rhombohedral LaAlO3 (space group R-3c), Zr on La's site, in the growth that favours it most, with chemical potentials relative to the elements of -0.87 eV for Zr and -2 eV for La; r²SCAN with HSE06 band edges (remark: not checked against measurements); energy of formation for net charge +1 with the electron chemical potential at the VBM -2.10 eV; energy of formation for net charge 0 with the electron chemical potential at the VBM 2.35 eV; energy of formation for net charge -1 with the electron chemical potential at the VBM 7.64 eV; defect formation energy at mid-gap 0.56 eV
vacant N site close to the coherent, pseudomorphic Al0.5Ga0.5N/GaN(0001) interface, 6.0 Å into Al0.5Ga0.5N from interface 1, the Ga-polarity (0001) surface of GaN adjoining Al0.5Ga0.5N, 2 Al + 2 Ga first neighbours; r2SCAN (remark: one site in one model; one charge is only metastable; the same calculation in HSE06 missed its lab check); thermodynamic charge transition level ε(+1/0) referenced to the GaN valence band maximum 2.71 eV; thermodynamic charge transition level ε(0/-1) referenced to the GaN valence band maximum 3.11 eV
zinc-blende GeSi, cadmium at the silicon position, an ordered alloy, charge 0, spin 1, about C3v symmetry, nucleus: Si with 4 Ge at 2.36 to 2.41 Å, 2.36 Å from the atom with the most spin, mean of 3 alike; PBEsol on HSE06 geometries (remark: the ground state is unsure; probably depends on the cell's size); Voronoi atomic spin population ρ 0.014 electrons
diamond cubic Si (space group Fd-3m), Zn on Si's site next to interstitial H, in its lowest form at each charge; HSE06; V_rel (q = 0) 10.6 Å^3; min. slope of formation energy vs. (001) biaxial tensile strain across orientational variants of the defect, charge 0 -83 meV/%; maximum dE_f/dε over defect orientations for biaxial tensile strain in the (001) plane, charge state 0 -81 meV/%; dE_f/dε for uniaxial stress ∥ [110] (ε > 0 in tension, q = 0, min. over orientations) -70 meV/%; strain derivative of the defect formation energy for uniaxial stress along [110] (tensile strain positive), charge state 0, maximum over defect orientations -6 meV/%
gaseous P(NMe2)3, name: tris(dimethylamino)phosphine; binary-encounter-Bethe (BEB) theory on G0W0 levels//ωB97X-D3(BJ) (remark: not checked against measurements); rate coefficient for ionization by electron impact (Maxwell–Boltzmann distribution, k_BT_e = 2 eV) 1.3e-15 m³/s; rate coefficient for ionization by electron impact (Maxwell–Boltzmann distribution, k_BT_e = 3 eV) 7.9e-15 m³/s; rate coefficient for ionization by electron impact (Maxwell–Boltzmann distribution, k_BT_e = 5 eV) 4.5e-14 m³/s; rate coefficient for ionization by electron impact (Maxwell–Boltzmann distribution, k_BT_e = 10 eV) 2.2e-13 m³/s
bromellite (BeO), lithium at the beryllium position, total spin moment of 1 μB in the 0 charge state and 0 μB in the -1 charge state; DD-r²SCAN; charge-state transition level (−/0) referenced to the VBM 2.04 eV; charge-state transition level (−/0) under the CBM 9.67 eV
Pd at the Ir(111)/TiN(111) coincidence interface with Ti-terminated TiN, 1 solute per 1.02 nm², 16:13 surface unit cell match, twist angle 13.9°, TiN strain 0.8% and 0.8%; r2SCAN (remark: this method missed its lab check; an idealized interface, with no sites tried inside the TiN; the conductor would break within itself first); Rice-Wang embrittlement energy per solute atom, signed negative for embrittlers and positive for cohesion enhancers, solute ending up on the Ir fracture surface -0.31 eV; change in the Griffith work of interfacial separation due to the solute (solute on the Ir fracture surface) -0.05 J/m^2
gaseous Hf(OiPr)2, name: diisopropoxohafnium; G0W0@ωB97X-D3(BJ)//ωB97X-D3(BJ) (remark: not checked against measurements); E_B of occupied level 13 (numbered from the HOMO, degenerate levels grouped) 16.6 eV; E_B of occupied level 14 (numbered from the HOMO, degenerate levels grouped) 19.2 eV; E_B of occupied level 15 (numbered from the HOMO, degenerate levels grouped) 19.5 eV; E_B of occupied level 16 (numbered from the HOMO, degenerate levels grouped) 22.6 eV; E_B of occupied level 17 (numbered from the HOMO, degenerate levels grouped) 24.4 eV; E_B of occupied level 18 (numbered from the HOMO, degenerate levels grouped) 30.0 eV